Computed values

Y6Ru5Ag (No. 71)
functional: DFT (r2SCAN)
imaginary part of the dielectric constant due to interband transitions at 0.5 eV: 51
imaginary part of the dielectric constant due to interband transitions at 0.75 eV: 38
imaginary part of the dielectric constant due to interband transitions at 1 eV: 30
imaginary part of the dielectric constant due to interband transitions at 1.25 eV: 22
imaginary part of the dielectric constant due to interband transitions at 1.5 eV: 19
imaginary part of the dielectric constant due to interband transitions at 2 eV: 12